Simulation summary

At the r2SCAN meta-GGA level, Ca6Ba5 (space group Immm, #71) shows an atomic volume of 54.8 Å3/atom.
According to r2SCAN meta-GGA, W2LuCsO8 (space group P2/c, #13) has a B/G of 1.44, a longitudinal wave velocity of 3.40 km s⁻¹, a transverse acoustic velocity of 2.04 km s⁻¹, an average sound speed v_avg of 2.26 km s⁻¹, a Debye temperature θD of 273 K and a lower limit of lattice thermal conductivity of 0.69 W m-1 K-1.
According to r2SCAN+rVV10, GaY4SbTe2 (space group P2/m, #10) has a bulk elastic modulus of 62 GPa.
According to r2SCAN meta-GGA, Sc6SnSe4 (space group Cmcm) has a magnetic moment of 0.00 μB/atom.
At the r2SCAN meta-GGA level, KCoTiSe3 (space group P21/m) shows a Co quadrupolar coupling constant CQ (absolute value) of 28.4 MHz, a highest pure quadrupole resonance frequency of cobalt of 5.99 MHz, a Vzz at the Ti nucleus of -2.09 ×10²¹ V/m², a (Vxx − Vyy)/Vzz at the Ti site of 0.01, a Ti quadrupolar coupling constant CQ (absolute value) of 12.5 MHz and a highest pure quadrupole resonance frequency of titanium of 2.67 MHz.
According to r2SCAN meta-GGA, AlCaB14 (space group Imma, #74) has an average Bader volume of Ca of 11.4 Å3, an average Bader volume of Al of 3.8 Å3 and an average Bader volume of B of 8.0 Å3.
According to HSE06 hybrid DFT, BaCuC2O6 (space group P-1, #2) has a computed VBM–CBM gap of 3.94 eV.
At the r2SCAN meta-GGA level, Re2CrSe4 (space group P1, #1) shows a distance to the convex hull of 66 meV atom⁻¹, a cohesive energy (E_coh) of 4.58 eV per atom, a ρ of 8.45 g/cc and an E_form (SOC) of -0.458 eV per atom.
According to r2SCAN meta-GGA, HfMgN2 (space group I41/amd, #141) has a mh (∥ ab) of 0.60 m0 and a mh* (∥ c) of 0.72 m0.
At the r2SCAN meta-GGA level, NiMg2As2 (space group P63/mmc, #194) shows a C_abs/V of a small sphere in water (400–700 nm) of 19 μm²/μm³ and a C_abs/V of a small sphere in water (700–1350 nm) of 8.5 μm²/μm³.
According to r2SCAN meta-GGA, LaZnPO (space group R-3m) has a La–O nearest-neighbor distance of 2.41 Å and a Zn–P nearest-neighbor distance of 2.42 Å.
According to r2SCAN+rVV10, ScTb2Na3Te6 (space group C2/m, #12) has a Tb 5d orbital occupancy per atom of 1.9, a Sc 3d orbital occupancy per atom of 1.6, a centre of gravity of the occupied Sc 3d states with respect to the top of the valence band of -2.04 eV, a Te 5s orbital occupancy per atom of 1.7, a centre of gravity of the occupied Te 5s states with respect to the top of the valence band of -10.41 eV and a Te 5p orbital occupancy per atom of 4.8.
At the r2SCAN meta-GGA level, ScMg4S5 (space group I4/mmm, #139) (remark: metallic, and in good metals electrons carry most of the heat) shows a B/G of 1.52, a longitudinal wave velocity of 7.45 km s⁻¹, a transverse acoustic velocity of 4.41 km s⁻¹, an average sound speed v_avg of 4.88 km s⁻¹, a Debye temperature θD of 558 K and a lower limit of lattice thermal conductivity of 1.3 W m-1 K-1.
According to r2SCAN meta-GGA, CoCaC (space group P21/c, #14) has a mean Bader effective charge QB of Ca of 1.35 e, a mean Bader effective charge QB of Co of -0.04 e and a mean Bader effective charge QB of C of -1.31 e.
According to r2SCAN+rVV10, the 119Sn Mössbauer spectrum of C2H4O6P2Sn2 (space group P21/c) has a Sn Mössbauer isomer shift with respect to CaSnO3 or SnO2 of 3.28 mm/s, a quadrupole splitting (QS) at the Sn site of 2.07 mm/s, a Vzz at the Sn nucleus of -24.9 ×10²¹ V/m² and a (Vxx − Vyy)/Vzz at the Sn site of 0.20.
According to r2SCAN meta-GGA, AuCrSc2C (space group P4/mmm, #123) has an average interband contribution to Im(ε) in the 800–2500 nm range of 21.
According to r2SCAN+rVV10, C6H16Cl2P2Sn (space group P-1, #2) has an elastic shear modulus of 6.1 GPa, a Young's modulus of 15.7 GPa, a Poisson's ratio (μ) of 0.30, a ρ of 1.93 g/cc, a B of 12.4 GPa and a universal anisotropy of 2.0.
At the r2SCAN meta-GGA level, Ti8Pd3Ag (space group P4/mmm) shows a real part ε1 of the complex permittivity for 633 nm light of -5.9 and an ε2 at 633 nm of 27.
At the r2SCAN meta-GGA level, Sr2CN2ICl (space group Cm, #8) shows an average Bader volume of Sr of 19.4 Å3, an average Bader volume of C of 7.0 Å3, an average Bader volume of N of 19.0 Å3, an average Bader volume of I of 54.4 Å3 and an average Bader volume of Cl of 35.1 Å3.
According to r2SCAN meta-GGA, AgZrF5 (space group Immm) has a ΔEf of -3.16 eV per atom.
At the r2SCAN+rVV10 level, Ba3GaO (space group Pm-3m) shows a Fermi-level density of states of 0.70 per eV per atom.
According to r2SCAN meta-GGA, Pt6PdNi (space group P4/mmm, #123) has a ΔEf of -0.07 eV per atom.
According to r2SCAN meta-GGA, CoMn2S4 (space group Imma) has a magnetic moment of 0.00 μB/atom.
According to r2SCAN meta-GGA, Ni2TiSi3 (space group I4/mmm, #139) has a Vzz at the Ti nucleus of 0.67 ×10²¹ V/m², a (Vxx − Vyy)/Vzz at the Ti site of 0.00, a Ti quadrupolar coupling constant CQ (absolute value) of 4.01 MHz and a highest pure quadrupole resonance frequency of titanium of 0.859 MHz.